DFT results

1. body-centered cubic Au, (0 0 1) facet, 11.6 Å thick film: DFT (PBE) E_surf 1.01 J/m2 [observed: Au (fcc, Fm-3m): mean surface energy = 1.4 J/m² (solid surface tension)]